DFT results

Compound; Space group; Theory; Remark; m_h* (harmonic average over directions) [m0]
monoclinic BiSbS₂Te; P2/m; rVV10; doubtful; 0.459
tetragonal ordered In₀.₅Ga₀.₂₅Al₀.₂₅Sb; P-4m2; r2SCAN; -; 0.076
tetragonal Zn₂OS; I-42d; rMS-RPBEl; -; 0.473
Fr2NaGaCl6; Fm-3m; PBEsol; doubtful; 1.796